First-principles data

## (101) face of alpha-cristobalite SiO2 carrying 4.9 hydroxyls per square nanometre as single silanols, C atom (in C16H42N4Zr; bonded to 2 H, N and C; one of 8 alike) of reacted Zr(NEt2)4 (turned into C16H42N4Zr (with H2 from the slab, on O)), surface coverage 0.61 nm⁻²
PBEsol ΔSCF on r²SCAN+rVV10 geometries results
remark: its lab check passed, but had no case like this; other products may be lower
core-level C 1s binding energy (from the vacuum level of the adsorbate-free surface, calibrated to one measured line): 291.65 eV

## low-density a-InGaZnO4 (ρ = 5.24 g/cm³), Zn atom (neighbours O at 1.93, 2.03 and 2.05 Å; H at 1.69 Å; nearest metal Zn at 3.06 Å; 1.69 Å from the defect) at interstitial H (charge -1; as H on metal; nearest metals Zn at 1.7 Å, Zn at 1.8 Å, In at 3.1 Å, In at 3.4 Å and Zn at 3.7 Å)
LAK on r²SCAN geometries results
remark: such values missed their lab check; a learned potential made the glass; the structure isn't a minimum in HSE06; usually not the lowest form at this charge; includes a lasting rearrangement of the glass
quadrupole coupling C_Q of ⁶⁷Zn: -19.5 MHz
field-gradient asymmetry η: 0.59

## reaction Si2H6* → 2 SiH3* on Si-terminated tetragonal MoSi2(112) precovered with 16.9 Si per nm², cell cross-section 1.24 nm^2
harmonic transition-state theory on optB88-vdW//rev-vdW-DF2 results
remark: the same calculation in rev-vdW-DF2 missed its lab check on clean surfaces' barriers; the surface itself rearranges; the layer rearranges into a lower form than its reference; the layer has a lower arrangement that the search missed; counts from the reactant's rearranged layer
log10 of the forward rate constant in s⁻¹ (200 °C): 2.6
log10 of the forward rate constant in s⁻¹ (300 °C): 4.2
log10 of the forward rate constant in s⁻¹ (400 °C): 5.3
log10 of the backward rate constant in s⁻¹ (300 °C, per site at unit coverages): -8.5

## breakdown of CCHCHCC already adsorbed on ruthenium (10-15) into CHCHC* and C2*
r²SCAN+rVV10//rev-vdW-DF2 results
remark: not checked against measurements
reaction energy (each species adsorbed separately): -0.36 eV

## non-crystalline Ga2O3, O atom (neighbours Ga at 1.88 Å (which has 5 O), Ga at 1.92 Å (4 O), Ga at 1.99 Å (6 O)), undefected host, quenched structure no. 4, broadening width 1 eV, energies corrected to reproduce the experimental peak in ZnO
r²SCAN with a full core hole results
remark: such values missed their lab check; a learned potential made the glass
onset of the O K-edge absorption (where the cross-section reaches 0.25 Mb): 532.55 eV
centroid of the O K-edge absorption (over 528 to 548 eV): 539.09 eV
peak energy of the O K-edge absorption (1st of 3 peaks): 535.1 eV
peak energy of the O K-edge absorption (2nd of 3 peaks): 538.3 eV
peak energy of the O K-edge absorption (3rd of 3 peaks): 547.0 eV

## the aqueous conversion of [Cu(NH3)(H2O)2]⁺ (distorted T-shaped, singlet) to [Cu(NH3)(H2O)3]⁺ (tetrahedral, singlet), balanced by liquid water
r²SCAN-D4/SMD//B3LYP-D4 with no outer waters results
remark: not checked against measurements
standard Gibbs energy change at 25 °C: 10.8 kJ/mol

## Gd,Ta-codoped polar orthorhombic Hf0.5Zr0.5O2 (Pca2₁) with 6.25% Gd and 6.25% Ta on the cation sites, zero stress, single Hf14Zr14Gd2Ta2O64 SQS, single domain, axis 1 ∥ long axis, axis 3 ∥ P (fluorite reference)
GGA-PBEsol results
remark: not checked against measurements
elastic constant C11: 363 GPa
elastic constant C22: 379 GPa
elastic constant C33: 365 GPa
elastic constant C23: 127 GPa
elastic constant C13: 114 GPa
elastic constant C12: 146 GPa

## Mg-Ta co-doped wurtzite GaN with 25% Mg and 12.5% Ta on the cation sites, zero stress, single Ga30Mg12Ta6N48 SQS, homogeneous polarization switching via the nonpolar h-BN-like phase
HSE06 on r²SCAN+rVV10 geometries results
remark: not checked against measurements
switching barrier: 218.2 meV per formula unit

## the aqueous reaction HF + SiF(OH)2(NHSiH3) → SiH3(NH2) + SiF2(OH)2, undissociated molecules at 1 mol/L in pure water, no explicit solvent
r²SCAN-D4/SMD//B3LYP-D4 results
remark: checked against only a few measurements; the continuum hydrates HF too weakly
Gibbs energy of reaction at 25 °C: -70.2 kJ/mol

## gas-phase DI channel e⁻ + OsO3F → 2e⁻ + OsO3⁺ + F
CCSD(T)//ωB97X-D3(BJ) results
remark: not checked against measurements; some of this molecule's thresholds have a large triples correction
thermochemical threshold energy at 0 K: 13.65 eV

## gaseous CH2=CMeCOOMe, name: methyl methacrylate
PBE0-D3(BJ)//ωB97X-D3(BJ) results
remark: this method's mean absolute error is over its lab check's limit; the ion is at best metastable
adiabatic electron affinity: -0.02 eV

## 2H-MoS2, zinc incorporated on the molybdenum sublattice (ZnMo), dopant-favourable growth limit, (Δμ_Zn, Δμ_Mo) = (-1.95, -2.97) eV with respect to the elements
r²SCAN+rVV10 with HSE06 band edges results
remark: an unsure finite-size correction; not checked against measurements
formation energy with Fermi level at valence band top (charge -3): 7.22 eV

## amorphous In-Ga oxide (In:Ga = 3:1), O atom (neighbours Ga at 1.87 Å (which has 5 O), Ga at 1.88 Å (5 O), In at 2.35 Å (6 O)), defect-free, quenched sample 1, 1 eV broadening, energy scale calibrated to ZnO's measured peak
r²SCAN with a full core hole results
remark: such values missed their lab check; a learned potential made the glass
onset of the O K-edge absorption (where the cross-section reaches 0.25 Mb): 532.17 eV
centroid of the O K-edge absorption (over 528 to 548 eV): 538.85 eV
peak energy of the O K-edge absorption (1st of 4 peaks): 534.0 eV
peak energy of the O K-edge absorption (2nd of 4 peaks): 538.0 eV
peak energy of the O K-edge absorption (3rd of 4 peaks): 540.3 eV
peak energy of the O K-edge absorption (4th of 4 peaks): 545.1 eV

## initially bare α-Al2O3(0001), after adsorbing 15.3 HF per nm², 1.37 nm² cell
RPBE//r²SCAN+rVV10 results
remark: a rebuilt layer, which a real surface needn't reach
shift of the vacuum level from the unmodified surface (against the potential deep in the slab): 1.18 eV

## pyridine adsorbed on hydroxylated wurtzite ZnO(10-10), with 3.0 terminal OH, 3.0 bridging OH and 3.0 H2O per nm², not dissociated, surface concentration 0.75E14 cm-2
ωB97M-V//r²SCAN+rVV10 results
remark: not checked against measurements
adsorption energy (negative if bound): -0.61 eV

## isolated neutral Fe–As diatomic system, Φ = V/VC, with VC the bare-nucleus Coulomb repulsion, lowest electronic state found
scalar-relativistic r²SCAN results
remark: not checked against measurements
screening function (0.25 Å apart): 0.182
screening function (0.3 Å apart): 0.142
screening function (0.35 Å apart): 0.114
screening function (0.4 Å apart): 0.0876
screening function (0.45 Å apart): 0.0684
screening function (0.5 Å apart): 0.0545

## Ag atom occupying an Ti site in amorphous Ti42Si8N50, arithmetic mean over sites
PBEsol on r²SCAN geometries results
remark: not checked against measurements; a learned potential made the glass; some hops differ from the host atom's; sites were chosen for an easy hop of the host's atom
binding energy to a neighbouring Ti vacancy (positive if they attract): -0.09 eV

## bare Co(0001), reaction SiMe3* → SiMe2* + Me* (further dissociation; following SiMe3(NMe2) → SiMe3* + NMe2*; the grafted Si is bonded to three Co of the surface), 0.84 nm² cell
rev-vdW-DF2//r²SCAN+rVV10 results
remark: not checked against measurements
activation barrier: 0.42 eV
reverse barrier: 0.25 eV

## [Ga(H2O)6]³⁺(aq) + F⁻(aq) ⇌ [GaF(H2O)5]²⁺(aq) + H2O
ωB97M-V/SMD//B3LYP-D4 with 12 explicit outer waters plus a DLPNO-CCSD(T) correction found without them results
remark: the same calculation in ωB97M-V/SMD missed its lab check; the method's mean absolute error on like measurements is 2.3 log units
log10 of the binding constant at 25 °C: 9.0

## one Ir atom on free-standing monolayer 1H-MoSe2 with one Mo vacancy
rev-vdW-DF2 on r²SCAN+rVV10 geometries results
remark: not checked against measurements; a trap on the path costs more to leave; leaving the opening costs more
barrier to pass through the sheet from where it lands: 0.12 eV

## single Li atom on freestanding pristine monolayer GaS
RPBE on r²SCAN+rVV10 geometries results
remark: the same calculation in r2SCAN+rVV10 missed its lab check
binding energy (at its deepest site, against the free atom, positive if bound): 0.95 eV
energy relative to the free atom (at the transition state for passing through): 0.23 eV

## NiCl on Al/Ni-terminated NiAl(110) with 6.4 preadsorbed CH per nm², cell cross-section 0.94 nm^2
rev-vdW-DF2 results
remark: the surface itself rearranges; the layer rearranges into a lower form than its reference
shortest bond from adsorbate Ni to surface Al: 2.33 Å
shortest bond from adsorbate Ni to surface Ni: 2.41 Å
shortest bond from adsorbate Cl to surface Ni: 2.53 Å
Ni-Cl bond length within the adsorbate: 2.19 Å

## monoclinic HfO2 (P21/c, no. 14), molybdenum interstitial defect (Mo_i), charge -1, spin 1/2, about C1 symmetry, nucleus: Hf with 7 O at 2.12 to 2.27 Å and 1 Mo at 2.53 Å, 2.53 Å from the atom with the most spin
HSE results
remark: hardly checked against measurements for such a metal; the isotropic part lacks core polarization
principal ¹⁷⁷Hf hyperfine value (smallest in size): 7.12 MHz
principal ¹⁷⁷Hf hyperfine value (middle in size): 8.55 MHz
principal ¹⁷⁷Hf hyperfine value (largest in size): 9.60 MHz

## pristine CoSi2(111) terminated by a complete Si–Co–Si triple layer, surface Si atom (bonded to 3 Co, and to N of the adsorbate; 0.2 Å above the adsorbate-free surface's top heavy atom) beside intact adsorbed trisilylamine, surface coverage 0.91 nm⁻²
RPBE ΔSCF on r²SCAN+rVV10 geometries results
remark: its lab check passed, but had no case like this; at best metastable, as a reacted form is lower
core-level Si 2p3/2 binding energy (from the Fermi level, calibrated to one measured line): 99.52 eV
core-level Si 2p3/2 binding-energy shift (relative to the substrate's own line): 0.02 eV

## gaseous SiH3(iBu), name: isobutylsilane
ωB97M-V without VV10//ωB97X-D3(BJ) results
dipole moment: 0.90 D

## perfect crystal of fcc Cu, mode I loading normal to (111) at 0 K, fixed cross-section, no shear, slip suppressed by the minimum cell size, tension positive
GGA-PBEsol results
normal stress (at 0% strain): 0.1 GPa
normal stress (at 3% strain): 7.4 GPa
normal stress (at 6% strain): 13.2 GPa
normal stress (at 9% strain): 17.8 GPa
normal stress (at 12% strain): 21.2 GPa
normal stress (at 15% strain): 23.6 GPa

## gas-phase DI channel e⁻ + GeHBr → 2e⁻ + GeH⁺ + Br
ωB97M-V//ωB97X-D3(BJ) results
remark: not checked against measurements
thermochemical threshold energy at 0 K: 11.05 eV

## amorphous gallium zinc oxide with an atomic Ga:Zn ratio of 2:1, O atom (bonded to 1 Ga and 2 Zn; 3.17 Å from the defect) at an O vacancy holding one H (charge -1; as H on metal; the missing O was bonded to 3 Ga; nearest metals Ga at 1.9 Å, Ga at 1.9 Å, Ga at 2.3 Å, Zn at 3.2 Å and Ga at 3.3 Å)
HSE06 on r²SCAN geometries results
remark: such values missed their lab check; a learned potential made the glass; metals trap two of the electrons, and in HSE06 such forms are almost never as stable as charge +1
quadrupole coupling C_Q of ¹⁷O: -4.17 MHz

## H-covered GaP(001)-2×2, reaction AsH3(g) + H* → AsH2* + H2(g) (exchange with a surface group; the molecule's H atom bonds to the surface group's H atom, and the rest of the molecule stays on the surface) at a surface P atom, one H on each dimer, 1.18 nm² cell
RPBE//r²SCAN+rVV10 results
remark: not checked against measurements
adsorption energy before reaction (negative if bound): 0.17 eV
reaction energy (from the separated reactants to the separated products): 0.61 eV
reaction energy (from the separated reactants to the adsorbed products, before desorption): 0.61 eV
desorption energy of the gaseous product: 0.00 eV

## the aqueous cleavage of the Si-Si bond of Si(SiH3)2(OH)-SiH3 (a cluster model of silicon) by F⁻, 6 further explicit waters, etchant at 1 mol/L, associative path
r²SCAN-D4/SMD//B3LYP-D4 results
remark: this method missed its lab check; no saddle was found, so a constrained structure stands in for it
Gibbs energy of the second transition state relative to the separated reactants (Si-Si breaks, 25 °C): 67.2 kJ/mol

## nitrogen-on-oxygen substitutional defect in amorphous indium-gallium-zinc oxide (In:Ga:Zn molar ratio of 2:1:1), original O-site coordination: Ga, Zn and In at 1.84, 1.86 and 2.14 Å, respectively
r²SCAN results
remark: a learned potential made the glass; not checked against measurements, and a related check on crystals missed; a single hole may be bound too weakly; one site in one model
transition level below conduction band (0/-1): 0.67 eV
transition level above valence band (0/-1): 0.65 eV

## amorphous In-Ga-Zn oxide (In:Ga:Zn = 1:3:6), In atom (bonded to 6 O; 3.39 Å from the defect) at interstitial H (charge -1; as H on metal; nearest metals Zn at 1.7 Å, In at 1.8 Å, In at 2.7 Å, Zn at 3.3 Å and In at 3.4 Å)
LAK on r²SCAN geometries results
remark: such values missed their lab check, which had only other elements; a learned potential made the glass; usually not the lowest form at this charge
quadrupole coupling C_Q of ¹¹⁵In: -213 MHz